Calculated properties

crystal  method  remark  result
monolayer puckered GeS (free-standing) containing Se_S  HSE06 hybrid DFT  a lower bound, as the guest's own compounds aren't counted; not checked against measurements  formation energy when neutral (Ge-rich, with Se from solid Se) -0.33 eV; formation energy when neutral (S-rich, with Se from solid Se) 0.11 eV
Ga substitutional at the Mo site of freestanding single-layer 2H-MoSe₂  r²SCAN+rVV10  a lower bound, as the guest's own compounds aren't counted; not checked against measurements  formation energy when neutral (Mo-rich, with Ga from solid Ga) 3.90 eV; formation energy when neutral (Se-rich, with Ga from solid Ga) 1.86 eV
O on N's site beside O on N's site in free-standing monolayer h-BN  r²SCAN+rVV10  depends on the cell's size; a lower bound, as the guest's own compounds aren't counted; not checked against measurements  formation energy when neutral (B-rich, with O from O2 gas) -4.55 eV; formation energy when neutral (N-rich, with O from O2 gas) 0.83 eV
Zr substitutional at the S site of freestanding single-layer 2H-WS₂  HSE06 hybrid DFT  a lower bound, as the guest's own compounds aren't counted; not checked against measurements  formation energy when neutral (W-rich, with Zr from hcp Zr) 1.33 eV; formation energy when neutral (S-rich, with Zr from hcp Zr) 2.71 eV
an adatom of F on free-standing monolayer WSe2 (2H) under 2% biaxial compression  HSE06 hybrid DFT  not checked against measurements  formation energy when neutral (from F2 gas) -0.39 eV